* bare (0001)-oriented β-Si₃N₄ surface, Si atom (bonded to 3 H and Si; 2.1 Å above the adsorbate-free surface's top heavy atom) of intact adsorbed Si2H6, adsorbed at an areal density of 0.67/nm²: HSE06 ΔSCF on r²SCAN+rVV10 geometries (remark: not checked against measurements; the surface is metastable, as it has a lower form; at best metastable, as a reacted form is lower) Si 2p3/2 core-electron binding energy shift (ΔCEBE) relative to Si bound to 3 H and Si in an isolated Si₂H₆ molecule 0.22 eV
* amorphous Al2O3 with 7.2 OH per nm², Si atom (bonded to 3 O and C) of intact adsorbed (3-aminopropyl)triethoxysilane, coverage 0.45 per nm²: PBEsol ΔSCF on r²SCAN+rVV10 geometries (remark: not checked against measurements; one small patch, and a learned potential made the glass; the surface is metastable, as it has a lower form) core-level Si 2p3/2 binding-energy shift (relative to Si bonded to 3 O and C in gaseous APTES) 0.26 eV